{"formula": "bare monoclinic HfO2(-111)", "case": "top Hf atom (originally bonded to 6 O) carrying 3 SCH3 (the surface has 3 H on its O atoms), 1.31 nm² cell", "xc": "r²SCAN+rVV10", "remark": "a state may be metastable", "Bader net atomic charge (NAC) of Hf [e]": 2.56, "sum of the Bader charges of the ligands [e]": -1.77, "Δz(Hf), outward positive [Å]": 0.14, "shortest Hf–surface bond length [Å]": 2.03, "number of bonds still linking the Hf atom to the surface": 4}
{"formula": "HfF₄ in amorphous form", "case": "top Hf atom (originally bonded to 6 F) carrying 2 PMe3, lateral cell area of 1.39 nm²", "xc": "r²SCAN+rVV10", "remark": "a state may be metastable; one site of one small amorphous model", "Bader net atomic charge (NAC) of Hf [e]": 2.75, "sum of the Bader charges of the ligands [e]": 0.40, "Δz(Hf), outward positive [Å]": 0.13, "shortest Hf–surface bond length [Å]": 2.14, "number of bonds still linking the Hf atom to the surface": 4}